First-principles data

- GaSb (gallium antimonide) (space group #216), Te_Sb substitutional defect at a 90° Shockley partial with Ga core, Burgers vector 1/6⟨112⟩, line along ⟨110⟩, glide plane (111), core structure: glide set, with the double-period reconstruction, one defect per 17.3 Å of line: r²SCAN distance from Te to its nearest atom (in the bulk, charge +1) 2.76 Å, Löwdin charge of Te (in the bulk, charge +1) 0.28 e
- GaP (space group F-43m), Te on P's site at the P core of the Lomer edge dislocation, Burgers vector 1/2⟨110⟩, line along ⟨110⟩, glide plane (001), core structure: 5/7 ring, one defect per 15.4 Å of line: r²SCAN (remark: the crystal between the cell's cores is strongly sheared) distance from Te to its nearest atom (in the bulk, charge +1) 2.64 Å, Löwdin charge of Te (in the bulk, charge +1) 0.32 e